Within PBEsol, SrWO4 (R-3m) is found to have a cell volume per atom of 12 Å³ per atom.
ScIn₂AlN₄ (Cmmm) (at 6 GPa) was studied in HSE06, where its calculated minimum direct band gap equals 2.449 eV.
Within PBEsol, Pb₄SeS₂Te (C2/m) is found to have a cell volume per atom of 28 Å³ per atom.
CdZn₃S₂Se₂ (Amm2) was studied in PBEsol, where its average electron effective mass equals 0.12 m_e.